First-principles data

AgTiO3 (Cmmm) by HSE06 → formation energy -1.8 eV/atom